Computed values

Pd8VTi2 (No. 12) by r²SCAN → Ti 3d PDOS at EF (states/eV/Ti atom) 0.82, V 3d PDOS at EF (states/eV/V atom) 1.55, Pd 4d PDOS at EF (states/eV/Pd atom) 0.22
SnRh2Hf2 (No. 127) by r²SCAN → atomic volume 18.3 Å³ per atom
UHg2Ag2S6 (No. 12) by r2SCAN+rVV10 → formation energy from the elements -0.54 eV atom⁻¹
LaAs2 (No. 141) by r²SCAN → position of the reflectivity dip 480 nm, reflectivity at the dip 43 %
In3Ir2Sr3 (No. 63) by r²SCAN → atomic volume 27.3 Å³ per atom
AuCu3Zr4 (No. 25) by r²SCAN → D(EF) with spin-orbit interaction 0.91 per eV per atom
CuRhY2 (No. 11) by r²SCAN → 400–700 nm absorption cross section per volume of a sphere in water in the small-particle limit 17 μm²/μm³, 700–1350 nm absorption cross section per volume of a sphere in water in the small-particle limit 6.4 μm²/μm³
NaGaO2 (Pbca) by r²SCAN → formation energy from the elements -2.05 eV atom⁻¹
Y2TeSe (No. 194) by r2SCAN+rVV10 → ε2^inter(0.5 eV) 59, ε2^inter(0.75 eV) 44, ε2^inter(1 eV) 31, ε2^inter(1.25 eV) 16, ε2^inter(1.5 eV) 13, ε2^inter(2 eV) 12
RuNi2La3 (No. 123) by r²SCAN → La 5d PDOS at EF (states/eV/La atom) 0.43, La 4f PDOS at EF (states/eV/La atom) 0.053, Ni 3d PDOS at EF (states/eV/Ni atom) 0.29, Ru 4d PDOS at EF (states/eV/Ru atom) 0.39
MnPd2Pt (P4/mmm) by r²SCAN → stiffness coefficient c11 232 GPa, stiffness coefficient c12 144 GPa, stiffness coefficient c13 160 GPa, stiffness coefficient c33 233 GPa, stiffness coefficient c44 91.6 GPa, stiffness coefficient c66 82.2 GPa
KSbO3-type Ru3Bi3O11 by r²SCAN → total spin moment M_spin with spin–orbit coupling (SOC) 0.64 μB per formula unit
C8H7BrO (No. 9) by r2SCAN+rVV10 → closest C–H contact distance 1.08 Å, closest C–O contact distance 1.23 Å, minimum C–C interatomic distance 1.39 Å, closest C–Br contact distance 1.89 Å
C22H19CuN3O5S (No. 1) by r2SCAN+rVV10 → occupation n_2p per N atom 3.6, centre of gravity of the occupied N 2p states with respect to the top of the valence band -4.74 eV, occupation n_1s per H atom 0.7, centre of gravity of the occupied H 1s states with respect to the top of the valence band -6.00 eV, occupation n_3d per Cu atom 9.3, centre of gravity of the occupied Cu 3d states with respect to the top of the valence band -2.35 eV
IrBi2LiO6 (No. 14) by HSE → largest absolute integrated magnetization in any Ir atomic sphere 0.79 μB, largest absolute integrated magnetization in any O atomic sphere 0.25 μB
NbRh2Si (No. 123) by r²SCAN → ħω_p 5.09 eV, Fermi velocity vF (rms) 5.74 ×10⁵ m/s, ρλ 13.2 ×10⁻¹⁶ Ω m², smallest intraband plasma frequency 4.54 eV, highest plasma frequency ωp in any direction 5.34 eV, ρλ product along the best axis 11.8 ×10⁻¹⁶ Ω m²
Ba5PdO (C2/c) by r²SCAN → occupation n_5p per Ba atom 5.9, barycentre of the filled part of the Ba 5p band referenced to the Fermi energy -14.42 eV, occupation n_4d per Pd atom 9.7, barycentre of the filled part of the Pd 4d band referenced to the Fermi energy -2.85 eV, occupation n_2p per O atom 5.3, barycentre of the filled part of the O 2p band referenced to the Fermi energy -3.93 eV
Cu2CaS2 (No. 141) by r²SCAN → DOS effective mass md* of the conduction band 0.35 m₀, Nc at room temperature 5.3e+18 cm⁻³, E_CB2 − E_CB1 0.00 eV, mh* 0.90 m₀, density of states effective mass of holes 2.4 m₀, Nv at room temperature 9.5e+19 cm⁻³
ZnAg3Sr2Ge4 (No. 115) by r²SCAN → mean net atomic charge of Sr from Bader analysis 1.41 e, mean net atomic charge of Ag from Bader analysis -0.44 e, mean net atomic charge of Zn from Bader analysis 0.15 e, mean net atomic charge of Ge from Bader analysis -0.41 e
Bi4Zn2CaSr (No. 107) by r2SCAN+rVV10 → G-modulus 20.6 GPa, Young's modulus of elasticity 52.9 GPa, Poisson ratio (ν) 0.28, density 8.05 g/cm^3, bulk modulus (K) 37.5 GPa, elastic anisotropy index Aᵁ 0.86
YAgRbBr5 (No. 15) by r2SCAN+rVV10 shifted to the HSE06 gap → n∞ 1.82, high-frequency dielectric constant ε∞ 3.32, refractive index at 589 nm 1.87, long-wavelength Δn 0.029, Δn at 589 nm 0.035, Abbe number (νd) 26
K2CaRhO4 (P2/m) by r²SCAN → ħω_p 0.97 eV, Fermi velocity vF (rms) 1.26 ×10⁵ m/s, ρλ 68.4 ×10⁻¹⁶ Ω m², smallest intraband plasma frequency 0.57 eV, highest plasma frequency ωp in any direction 1.19 eV, ρλ product along the best axis 45.7 ×10⁻¹⁶ Ω m²
Ga2AuPt9 (No. 123) by r²SCAN → electronic density of states at the Fermi level N(EF) 0.96 per eV per atom
AuMn3N (No. 221) by r²SCAN → Mn 3d PDOS at EF (states/eV/Mn atom) 0.31, Au 5d PDOS at EF (states/eV/Au atom) 0.062, N 2p PDOS at EF (states/eV/N atom) 0.10
NdSmO4 (No. 8) by r²SCAN (remark: 4f levels left out) → E_above_hull 2 meV/atom, density 6.98 g/cm^3
AlGaZnTi (No. 47) by r²SCAN → Ti 3d PDOS at EF (states/eV/Ti atom) 0.76, Zn 3d PDOS at EF (states/eV/Zn atom) 0.011, Ga 4s PDOS at EF (states/eV/Ga atom) 0.009, Ga 4p PDOS at EF (states/eV/Ga atom) 0.12, Al 3p PDOS at EF (states/eV/Al atom) 0.11
InCuTe2 (No. 31) by r2SCAN+rVV10 → stiffness coefficient c44 27.6 GPa, stiffness coefficient c55 27.1 GPa, stiffness coefficient c66 12.2 GPa
Fe2P2O7 (No. 12) by r2SCAN+U → DOS effective mass md* of the conduction band 1.3 m₀, Nc at room temperature 3.6e+19 cm⁻³, energy separation to the next conduction band of the same spin 0.26 eV, density of states effective mass of holes 25 m₀, Nv at room temperature 3.1e+21 cm⁻³, separation of the two highest valence bands in the VBM spin channel 0.31 eV
BiRhBa (No. 12) by r2SCAN+rVV10 → lightness in the CIE L*a*b* color space 72, CIELAB a* 4, color parameter b* 8, chroma in the CIE L*a*b* colour space 9
Au5Sc3 (No. 189) by r²SCAN → average Bader volume of Sc 10.7 Å³, average Bader volume of Au 24.3 Å³
ZrNa2Br6 (No. 162) by r2SCAN+rVV10 shifted to the HSE06 gap → n∞ 1.90, high-frequency dielectric constant ε∞ 3.61, refractive index at 589 nm 1.97, long-wavelength Δn 0.005, Δn at 589 nm 0.012, Abbe number (νd) 16
AuYCaSe3 (No. 11) by r²SCAN → lightness in the CIE L*a*b* color space 60, CIELAB a* 0.00, color parameter b* -5, chroma in the CIE L*a*b* colour space 5